Simulation summary

crystal, symmetry, method, magnetic moment per atom [μB per atom]
anti-K2NiF4-type Ba₄Bi₂O, -, r²SCAN+rVV10, 0.00
YZrSb, I4/mmm, PBEsol, 0.00
TlAsTe₂, #166, r²SCAN+rVV10, 0.00
BaZnSb₈, #129, PBEsol, 0.00
Cs2InBiH2, Imm2, r²SCAN+rVV10, 0.00
CsCl₃, #166, r²SCAN+rVV10, 0.00
CaNH, I4mm, r²SCAN+rVV10, 0.00
K₂BaW₂O₈, #166, r2SCAN, 0.00